First-principles data

FeBC [P63mc], -1% biaxial strain in the (11-20) plane by PBE => lattice constant a 2.704 Å, lattice constant c 7.411 Å, density 5.535 g/cm³, mean distance to the nearest neighbour 1.741 Å, shortest distance from Fe to its first shell of neighbours 2.018 Å, longest distance from Fe to its first shell of neighbours 2.310 Å
beta-HgS [F-43m] by r2SCAN => bulk modulus 59 GPa [measured: HgS (α (cinnabar), P3121): bulk modulus = 19.4 GPa (298 K)]
PtCo₆CuAl₈ [Pmmm, orthorhombic] by SevenNet-l3i5 (machine-learned potential) => volume 12 Å³/atom
Sc₄InB₂N₇ [Cm, monoclinic], -1% equibiaxial strain in (001) by BLYP => theoretical band gap 0.8 eV
B2 CoAl by PBEsol => lattice constant a 2.823 Å, density 6.345 g/cm³, mean distance to the nearest neighbour 2.444 Å [measured: a = 2.862 Å (CsCl type), density = 6.14 g/cm³ (B2, from lattice parameters)]
Nb₄Fe₅Co₃ [P6₃/mmc, hexagonal] by PBE => theoretical gap between filled and empty bands at the mesh's k-points, which can be wider than the band gap (0 if under 0.1 eV) 0.00 eV
Ce₂SnS₅ [Pbam, orthorhombic], +0.5% equibiaxial strain in (100) by LDA => magnetic moment 0.2 μB/atom
Au₄Cu [R-3m, rhombohedral] by RPBE => volume 18 Å³/atom
ordered GaSe₀.₈₇₅S₀.₁₂₅ [P3m1, trigonal], +0.5% equibiaxial strain in (0001) by PBE+D3(BJ) => energy relative to the unstrained cell 0.321 meV/atom, mean in-plane stress, positive in tension 0.546 GPa
Cu₂HgSiO₄ [P-3m1, trigonal] by RPBE (remark: doubtful: the run may have ended in a false, metastable or unconverged electronic or spin state) => magnetic moment 0.0 μB/atom
Nb3Co3Ge2Si [P-62m] by PBE => magnetic moment 0.2 μB/atom
HfZrNbN₃ [I4mm, tetragonal], +2% equibiaxial strain in (001) by PBEsol => density of states within about 0.2 eV of the Fermi level 0.390 states/eV per atom, energy relative to the unstrained cell 18.49 meV/atom, mean in-plane stress, positive in tension 12.97 GPa